Formula & System & Theory & Remark & Result \\
\hline
C on O's site with added H near the interface of amorphous Al2O3 on amorphous InGaZnO4 & 0.1 Å into the amorphous InGaZnO4 from interface 2 & DFT-r2SCAN & one site in one model; one charge is only metastable; the glass itself may hold the carrier; its depth differs with its charge; the same calculation in HSE06 missed its lab check & trap energy E$_{T}$ − E$_{V}$ for the 0/-1 transition, with respect to the a-InGaZnO$_{4}$ valence band 1.62 eV \\
substitutional C on an O site near the amorphous SiO$_{2}$/amorphous InGaZnO$_{4}$ interface & 2.5 Å from interface 2 on the amorphous InGaZnO$_{4}$ side & TASK & one site in one model; a metastable level in HSE06; the glass itself may hold the carrier; includes a wider rearrangement of the stack; its depth differs with its charge; the same calculation in HSE06 missed its lab check & trap energy E$_{T}$ − E$_{V}$ for the +1/0 transition, with respect to the a-InGaZnO$_{4}$ valence band 0.57 eV; trap energy E$_{T}$ − E$_{V}$ for the 0/-1 transition, with respect to the a-InGaZnO$_{4}$ valence band 1.58 eV; trap energy E$_{T}$ − E$_{V}$ for the -1/-2 transition, with respect to the a-InGaZnO$_{4}$ valence band 0.95 eV \\